DFT results

Formula, Symmetry, Case, Theory, Remark, Result, experiment
CaHf2N3, P-3m1, -, r2SCAN meta-GGA, -, formation energy per atom -1.9 eV atom⁻¹, -
ordered Zr0.2Ti0.8C, C2/m, -, r2SCAN meta-GGA, -, atomic volume 11 Å³/atom, -
Be2Si2C3, R3m, (0001) surface, r2SCAN meta-GGA, may be polar, surface energy 2.6 J/m2, -
SrNbO3, Pnma, -, r2SCAN meta-GGA, -, formation energy per atom -3.1 eV atom⁻¹, -
Sr3NdO4, Pm-3m, -, r2SCAN meta-GGA, -, lowest plasma energy E_p over electric-field directions 3.86 eV; intermediate principal plasma energy normalized to the largest 1; solar absorptivity of a planar surface 54 %; visible light transmission (VLT) at 200 nm film thickness 20 %; negative of the ratio of the real to the imaginary part of the permittivity at 555 nm 0.00; reflectivity R(λ = 555 nm) 11 %, -
ordered Ba0.25Ca0.75Se, R-3m, "temperature: 300, bands: hse06, carriers: holes, doping: 19", "strained cells' levels (r²SCAN, without spin-orbit coupling)", -, hole deformation potential 2.3 eV, -
Li3LaBi2Te2O12, I41/acd, -, r2SCAN meta-GGA, -, B_0 111 GPa, -
CsBiHgS3, Cmcm, -, HSEsol, -, theoretical VBM–CBM gap 1.9 eV, -
Cu5CdSn2Te4Se4, P-42m, -, linear response in r²SCAN, -, λ_ep (r2SCAN) 0.12, -
SiS2, P4/nmm, -, r2SCAN meta-GGA, -, crystal density 1.83 g/cm³; energy above the convex hull of competing phases 25 meV atom⁻¹; crystal binding energy relative to isolated atoms 4.26 eV atom⁻¹, "SiS2 (Ibam): density = 2 g/cm³, cohesive energy = 4.21 eV per atom (heats of formation)"
SrBiScHfO6, Pc, temperature: 300, Boltzmann equation in the hybrid HSE06, -, "direction-averaged lattice thermal conductivity κ_lat at 300 K from the HSE06 phonon BTE 1.81 W/mK; min. principal κ_L (300 K, BTE, HSE06) 1.62 W/mK; max-to-min anisotropy ratio of the phonon thermal conductivity at 300 K from HSE06 BTE calculations 1.27; mode-averaged phonon linewidth normalized by frequency at 300 K with the HSE06 hybrid functional 4.6 %; coherence fraction κ_C/κ_L at 300 K (HSE06, BTE) 30.42 %", -
NdLuF6, Pmc21, -, r2SCAN meta-GGA, -, atomic volume 13 Å³/atom, -
LiLa2Mg3(11-23) surface, R-3m, -, r2SCAN meta-GGA, -, surface energy 0.8 J/m2, -
ordered Ta0.5Nb0.5Ni4(121) surface, P4/m, spin-restricted, r2SCAN meta-GGA, -, vacuum work function 4.8 eV, -
Hf2TiO6, C2/c, -, G0W0 with spin-orbit coupling, -, theoretical VBM–CBM gap 5.3 eV, -
BeSiP2(120) surface, Pna21, -, r2SCAN meta-GGA, -, E_vac − E_VBM 5.5 eV, -
BaCa4Se5, R-3m, -, r2SCAN meta-GGA, -, modulus of rigidity (G) 32 GPa; Young's modulus of elasticity 78 GPa, -
RbScS2, R-3m, -, Boltzmann equation in the hybrid HSE06, -, "coherence fraction κ_C/κ_L at 300 K (HSE06, BTE) 2.39 %; max-to-min anisotropy ratio of the phonon thermal conductivity at 300 K from HSE06 BTE calculations 1.54; κ_L along the lowest-κ_L direction (HSE06, 300 K) 3.40 W/mK; avg. phonon linewidth/frequency (300 K, BTE, HSE06) 1.95 %; direction-averaged lattice thermal conductivity κ_lat at 300 K from the HSE06 phonon BTE 4.58 W/mK", -
Ti5FeOs2O, P4/mmm, -, r2SCAN meta-GGA, the magnetic order is undecided, site magnetic moment (max.) 1.34 μB; μ_0M_s 0.02 T; absolute DOS spin polarization at E_F 26 %; energetic preference for ferromagnetism over the lowest-lying alternative ordering -1 meV per magnetic atom, -
SnGeO3, R-3, -, r²SCAN+rVV10, -, formation energy per atom -1.7 eV atom⁻¹, -
Lu2W3O12, Pm, -, r2SCAN meta-GGA, -, atomic volume 23 Å³/atom, -
Sr2Ag2Hg2Nb3O10, Cmmm, -, r²SCAN+rVV10, -, transparency bandwidth above the lowest plasmon energy 1.08 eV; width of the spectral range with hyperbolic behavior 0.92 eV; chroma in the L*a*b* color space 9; CIE 1976 lightness (L*) 54; a* value 4; CIELAB yellow-blue coordinate b* 8, -
CaBi2, I41/amd, -, r²SCAN+rVV10, -, net magnetic moment μ 0.0 μ_B/atom, -
CmVO4, P21/c, -, r²SCAN+U, -, spin-phonon shift Δω_s-ph at q = 0 0 1/cm; lowest Γ-point optical phonon frequency across both magnetic orders 53 1/cm, -